DFT results

We ran HSE06 on the point defect I_Sb in gallium antimonide GaSb and found that its distance between I and its nearest neighbor Ga in the +2 charge state is 2.89 Å, its magnitude of the I displacement from its lattice site for defect charge +2 is 0.06 Å, its distance between I and its nearest neighbor Ga in the 0 charge state is 2.74 Å and its magnitude of the I displacement from its lattice site for defect charge 0 is 1.01 Å.
We ran HSE06 ΔSCF on r2SCAN+rVV10 geometries on a C atom (in C6H19BHfN3O2; bonded to 3 H and N; one of 6 alike) of the adsorbed product of the step B-O-H* + Hf(NMe2)4 → B-O-Hf(NMe2)3* + HNMe2 (earlier: BCl3 binds at O-H and loses Cl as HCl, then H2O replaces the grafted group's Cl with OH, releasing HCl (twice)) on α-cristobalite SiO₂(101) surface with 4.9 single silanol groups per nm² (areal coverage of 0.61 per square nanometer) (remark: not checked against measurements; the product may have lower forms) and found that its core-level shift of C 1s, referenced to C bonded to 3 H and N in isolated Hf(NMe2)4, mean of 8 such atoms is -0.17 eV.
We ran ωB97M-V/SMD//B3LYP-D4 on the third transition state in the aqueous cleavage of the Y-O bond of YF2(H2O)-OY(OH)2(H2O) (a cluster model of Y2O3) by H2O2 (keeping its O-O bond) (3 further explicit waters, etchant at 1 mol/L, a path on which the metal first binds the new group; at this point: H transfer) and found that its Y-O WBO (bond to leaving group) is 0.39, its IAO charge on the central Y atom is 1.39 e and its IAO charge q(O) of the leaving atom is -0.87 e.
When a freestanding 1.08-nm-thick (0001)-oriented thin film of Os (space group No. 194) (5 atomic layers thick, top surface covered by an ordered hydrogen overlayer at 7.7 atoms nm⁻²) is calculated with RPBE on rescaled r2SCAN geometries, the DOS(E_F) normalised by the number of atoms in the conductor is 1.11 states/(eV atom).
We ran RPBE-D3//r2SCAN+rVV10 on RuCp2 adsorbed on fluorinated rutile GeO2(110), with 5.6 terminal F and 5.6 bridging F per nm² (molecular adsorbate, areal density 0.93 nm⁻²) (remark: not checked against measurements; the gap nearly closes, so it's sensitive to the cell and method; depends on the slab's thickness) and found that its adsorption energy E_ads (negative = exothermic) is -1.09 eV.
We ran rev-vdW-DF2 on the elementary step NH₃* → NH₂* + H* on the Ru(0001) surface precovered by 1.9 Me-amd nm⁻² (1.59 nm² cell, Me-amd: N,N'-dimethylacetamidinate) and found that its TS N···H distance (bond cleavage) is 1.41 Å, its modulus of the imaginary harmonic frequency of the transition structure on a rigid slab is 1207 cm^-1, its Q_ads^TS (Bader, net) is -0.14 e and its zero-point energy contribution to the forward activation barrier is -0.17 eV.
We ran HSE06 on r2SCAN geometries on an O atom (bonded to 3 Ga; 2.82 Å from the defect) at interstitial H (charge -1; as a hydroxyl; nearest metals Ga at 2.4 Å, Ga at 2.5 Å, Ga at 2.6 Å, Ga at 2.6 Å and Ga at 2.9 Å) in amorphous Ga₂O₃ (remark: such values missed their lab check; a learned potential made the glass; metals trap two of the electrons; includes a lasting rearrangement of the glass) and found that its ¹⁷O quadrupolar coupling constant C_Q is 5.43 MHz.
When Y- and V-codoped o-ZrO₂ (Pca2₁), Y at 6.25% and V at 6.25% of the cation sublattice (stress-free, one SQS (Zr₂₈Y₂V₂O₆₄), homogeneous switching, polar layers become spacers and spacers become polar) is calculated with r2SCAN+rVV10 (remark: this method missed its lab check; the path passes a structure below both polar states; real films switch at far lower fields), the intrinsic coercive field from the maximum slope of the switching path, forward is 7.6 MV/cm and the E_c,int from the path's maximum slope, backward direction is 4.8 MV/cm.
We ran LAK on r2SCAN geometries on an In atom (bonded to 6 O at 2.12 to 2.34 Å) in amorphous In-Ga-Zn oxide (In:Ga:Zn = 3:1:1) (defect-free, quenched sample 5) (remark: such values missed their lab check, which had only other elements; a learned potential made the glass) and found that its ¹¹⁵In NMR quadrupolar coupling parameter C_Q is -109 MHz.
When vacancy-mediated Os diffusion in iridium silicide IrSi (space group No. 62) (Ir-site species + V_Ir pair, cell setting with b < a < c) is calculated with RPBE on r2SCAN geometries (remark: the same calculation in r2SCAN missed its lab check; an upper bound), the activation energy for diffusion with a frozen-in vacancy concentration is 2.69 eV.
When the B_Ga–Fe_Ga pair in gallium nitride GaN (charge +1, spin 3, about C1 symmetry, nucleus: Ga with 4 N at 1.93 to 1.95 Å, 5.5 Å from the atom with the most spin) is calculated with PBEsol on HSE06 geometries (remark: a state with opposed spins is lower; not HSE06's ground state; the isotropic part lacks core polarization), the isotropic hyperfine parameter a(⁶⁹Ga) is -13.0 MHz and the ⁶⁹Ga anisotropic hyperfine parameter b (A∥ = a + 2b) is -0.29 MHz.
When vacancy-compensated La-doped Hf₀.₂₅Zr₀.₇₅O₂ (monoclinic, P21/c) with 12.5% La on cation sites and 3.12% vacancies on O sites (fully relaxed, single Zr₂₁Hf₇La₄O₆₂ SQS) is calculated with HSE06 (remark: not checked against measurements), the tr(ε_∞)/3 is 4.36.